{"compound": "step NH3* + F* → NH2* + HF* on the Ni-terminated δ-Ni2Si(100) surface (axis setting b < a < c)", "method": "rev-vdW-DF2", "remark": "not checked against measurements", "ΔE_rxn (species adsorbed separately) [eV]": 0.96}
{"compound": "gas-phase dissociative electron attachment e⁻ + Ta(NEt)Br3 → TaBr3 + NEt⁻", "method": "ωB97M-V//ωB97X-D3(BJ)", "remark": "not checked against measurements; a ground state's spin is unsure", "thermochemical onset at 0 K [eV]": 5.92}
{"compound": "polar orthorhombic (Pca21) HfO2 with Be on 3.12% of the cation sites and compensating vacancies on 1.56% of the O sites", "system": "(001) film at 0% biaxial strain, one quasi-random Hf31BeO63 cell, single domain, axis 1 the long one and 3 along the polarization as counted from fluorite", "method": "r2SCAN+rVV10", "remark": "not checked against measurements", "d33,eff of a clamped film along the film normal [pm/V]": -4.38}
{"compound": "hydroxylated β-Ga2O3(010) surface with 5.8 terminal and 5.8 bridging OH groups per nm²", "system": "N atom (in C6H18HfN3; bonded to 2 C and Hf, and to Ga of the surface) of the adsorbed product of the step O-H* + Hf(NMe2)4 → O-Hf(NMe2)3* + HNMe2, at a coverage of 0.73/nm²", "method": "r2SCAN ΔSCF on r2SCAN+rVV10 geometries", "remark": "its lab check passed, but had no case like this; the product may have lower forms", "N 1s binding energy (referenced to the vacuum level of the adsorbate-free surface, calibrated to one measured line) [eV]": 402.68}
{"compound": "amorphous indium zinc oxide with an atomic In:Zn ratio of 2:1", "system": "In atom (neighbours O at 2.17, 2.17, 2.21, 2.21, 2.32 and 2.33 Å; H at 2.30 Å; nearest metal Zn at 3.21 Å; 2.3 Å from the defect) at interstitial H (charge 0; as H on metal; nearest metals Zn at 1.7 Å, In at 2.3 Å, Zn at 2.4 Å, Zn at 2.6 Å and In at 3.2 Å)", "method": "DFT-r2SCAN", "remark": "a learned potential made the glass; the structure isn't a minimum in HSE06; this method's Ga and In couplings were 30 to 70% too small in two measured radicals; the isotropic part lacks core polarization; this form is never the stable one in HSE06", "a_iso(¹¹⁵In) [MHz]": -100, "¹¹⁵In hyperfine coupling tensor principal component (smallest in magnitude) [MHz]": -91.0, "principal hyperfine parameter A_ii of ¹¹⁵In (second largest in magnitude) [MHz]": -104, "principal value of A(¹¹⁵In) with the largest magnitude [MHz]": -105}
{"compound": "amorphous SiO2 with one OH group to six Si (modelled as Si36O75H6)", "system": "reaction Si-O + HCl → Si-Cl + H-O of one molecule with one Si-O bond, at one 1.6 Å bond picked as typical, with the attacked Si bonded to 4 O, and the leaving O to 2 Si at an angle of 150° to the bond", "method": "transition-state theory on r2SCAN+rVV10", "remark": "not checked against measurements; the glass is a bond-switching model; no tunnelling or back reaction", "log10 prefactor (s⁻¹, incl. ZPE term, 900 °C)": 10.9}
{"compound": "buckled-dimer p(2×2) phase of the clean Si0.5Ge0.5 (100) face", "system": "GeCl4 adsorbed, 1.22 nm² surface unit cell", "method": "r2SCAN+rVV10", "remark": "one random arrangement of the alloy", "μ_cell(after adsorption) − μ_cell(before adsorption), positive for the positive end outward [e Å]": 0.14, "ZPVE contribution to the adsorption energy [eV]": 0.01, "harmonic adsorption entropy at 250 °C and 1 bar [J/(mol K)]": -148}
{"compound": "non-crystalline Al2O3 with 7.2 surface OH groups per square nanometer", "system": "MoO2Cl2 adsorbed on a full inhibitor layer of acetylacetone (enol) (bound by Hacac + OH* → C5H7O2* + H2O; 3.6 per nm²), 1.11 nm² surface unit cell, gas-phase pressure of 10 Pa", "method": "transition-state theory on rev-vdW-DF2//r2SCAN+rVV10", "remark": "not checked against measurements; one patch of a glass that a learned potential made; the slab has a lower form; with estimated vibrations", "log10 of the equilibrium fractional coverage by the intact molecule at 400 °C, ignoring reactions": -10.8}
{"compound": "CsCl-type AlIr", "system": "(110) single crystal, transport along [001], fully diffuse surface scattering (p = 0)", "method": "r2SCAN + a Boltzmann size-effect model", "remark": "not checked against measurements; its bulk resistivity comes from a calculation that missed its lab check", "295 K resistivity of a 5 nm-thick film [μΩ-cm]": 17.5, "295 K resistivity of a 10 nm-thick film [μΩ-cm]": 12.0, "295 K resistivity of a 20 nm-thick film [μΩ-cm]": 8.57}
{"compound": "interstitial H near the interface of amorphous Al2O3 on β-Ga2O3(-201)", "system": "site in a-Al2O3 at 1.1 Å from interface no. 2, bound to 1 O in the +1 state and to 1 Ga in the -1 state", "method": "DFT-r2SCAN", "remark": "one site in one model; the H stays a proton, with its electrons on the stack's own atoms; the same calculation in HSE06 missed its lab check", "effective correlation energy U_eff at charge state 0 [eV]": -2.71}
{"compound": "gas-phase ion-pair formation e⁻ + CrMe2 → CrMe⁺ + CH3⁻ + e⁻", "method": "B2GP-PLYP-D3(BJ)//ωB97X-D3(BJ)", "remark": "not checked against measurements", "thermochemical onset at 0 K [eV]": 9.20}
{"compound": "a free-standing (-101) film of 8 cation layers cut from monoclinic (P21/c) Hf0.5Zr0.5O2", "system": "Hf and Zr in alternate planes, with 1 × (O replaced by 2 F) on each face per 35 Å² cell", "method": "HSE06 on r2SCAN+rVV10 geometries", "remark": "not checked against measurements", "surface energy per unit area (mean of both faces, relative to the crystal and free HF and H2O at 0 K) [J/m²]": 0.16, "energy measured from bulk monoclinic (P21/c) and reservoirs of free HF and H2O at 0 K [meV per cation]": 44.1, "reaction energy relative to the bare film per O replaced by 2 F, consuming HF and releasing H2O (negative if favorable) [eV]": -2.732, "magnitude of the vacuum-level offset between the two faces [eV]": 0.00, "change in ionization potential relative to the bare film (from the bulk VBM, averaged over both surfaces) [eV]": 2.09}
{"compound": "an isolated pair of neutral V and Pt atoms", "system": "lowest electronic state found, spin-unrestricted", "method": "scalar-relativistic r2SCAN", "N↑ − N↓ at 1.3 Å separation": 3, "N↑ − N↓ at 1.4 Å separation": 3, "N↑ − N↓ at 1.5 Å separation": 3, "N↑ − N↓ at 1.6 Å separation": 3, "N↑ − N↓ at 1.8 Å separation": 3, "N↑ − N↓ at 2 Å separation": 3}
{"compound": "N on O's site in amorphous In-Ga-Zn oxide (In:Ga:Zn = 4:1:1)", "system": "at an O site originally bonded to Ga at 2.00 Å, Zn at 2.07 Å, In at 2.27 Å, In at 2.30 Å", "method": "DFT-r2SCAN", "remark": "a learned potential made the glass; not checked against measurements, and a related check on crystals missed; one site in one model", "(+/−) defect level above the top of the valence band [eV]": 1.27}
{"compound": "HI adsorbed on the O-precovered Al-terminated θ-CuAl2(001) surface (13.7 O atoms/nm²)", "system": "1.46 nm² surface supercell", "method": "rev-vdW-DF2", "remark": "the surface itself rearranges; the layer rearranges into a lower form than its reference; an adsorbed state may be short-lived; the layer has a lower arrangement that the search missed; may include a further rebuilding of the surface", "nearest-neighbour I_ads–Al_surf distance [Å]": 3.01, "d(I–H) in the adsorbate [Å]": 1.64}
{"compound": "Y-doped, O-deficient tetragonal HfO2 (P42/nmc) with Y on 18.8% of cation sites and compensating vacancies on 4.69% of O sites", "system": "zero external stress, random alloy modelled by one Hf26Y6O61 SQS", "method": "r2SCAN+rVV10", "remark": "this method missed its lab check; the polar phase is strongly distorted; the tetragonal cell is distorted, and is tetragonal only on average; nearer to cubic than to tetragonal", "relative energy with respect to the ferroelectric Pca2_1 phase [meV per formula unit]": -52.6}